Q: What does PET-MAD-S 1.6 (machine-learned potential) give for La3Ga2Ge4 [C2/m]?
A: The heat of formation is -0.78 eV/atom.

Task: estimate the r²SCAN+SOC result for B2 LuCd.
Answer: heat of formation -0.34 eV/atom

Task: estimate the N12 result for Sr3IrC3P2N [Pm].
Answer: heat of formation -0.25 eV/atom

Q: What does DFT-LDA give for Hf3FeRh2 [P4/mmm] (remark: doubtful: it includes the strain energy of another functional's geometry)?
A: The heat of formation is -0.72 eV/atom.